First-principles data

crystal	symmetry	system	theory	remark	result
Al7Ni	I4/mmm, No. 139	+3.6% (001) biaxial strain, out-of-plane dimension fixed	GGA-PBEsol	doubtful	strain energy 27.98 meV per atom
ordered Sn0.1Ge0.6Si0.3	Cm, No. 8	+2.4% [100] uniaxial strain	GGA-PBEsol	-	strain energy 5.469 meV per atom; uniaxial stress σ (positive in tension) 3.147 GPa
GaMgO4Sc	R3m, No. 160	+4.5% (10-10) biaxial strain	GGA-PBE	-	strain energy 31.84 meV per atom; mean in-plane stress (negative in compression) 9.641 GPa
ordered Sn0.375Si0.125Ge0.5	P-43m, No. 215	+0.8% (001) biaxial strain	PET-MAD-S 1.6 (machine-learned potential)	-	strain energy 0.856 meV per atom; mean in-plane stress (negative in compression) 0.644 GPa